Computed values

When CuSn2(110) surface (Fm-3m, #225) (film 11.3 angstroms in thickness) is calculated with r²SCAN+SOC, the calculated energy band gap is 0.00 eV. When Li2Na2P2Sr (R-3m, #166) is calculated with SevenNet-l3i5 (machine-learned potential), the elastic constant C44 is 24.04 GPa, the polycrystalline Poisson's ratio ν (Hill average) is 0.198, the vL (polycrystal) is 5.364 km/s, the polycrystalline shear wave velocity is 3.293 km/s and the θD from elastic constants is 391.1 K. We ran GGA-PBEsol on a neutral Al interstitial in ScAlN2 (Pmc21) (32-atom cell, from the pure elements) and found that its formation energy E_f is 4.00 eV. When Au2Cu8Si (C2/m, #12) is calculated with GGA-PBEsol, the lowest zone-center optical phonon frequency (negative if imaginary) is 71.86 cm⁻¹. When a 2D sheet of Se8Sn3Zr (P2/m, #10) (number of layers: 2) is calculated with rVV10, the cleavage energy is 0.39 J m-2. When Y2OsNiSi3Ge (Pm) is calculated with GGA-PBEsol, the volume is 17.1 A^3/atom. When MgNiSc(001) surface (Cmcm, #63) (film 7.5 angstroms in thickness) is calculated with r²SCAN, the average DOS within approximately ±0.2 eV of the Fermi level is 0.865 states/eV per atom. When the (100) surface of avogadrite (potassium borofluoride) (film 4.3 angstroms in thickness) is calculated with HISS (remark: doubtful: it includes the strain energy of another functional's geometry), the E_surf is 0.14 J m-2.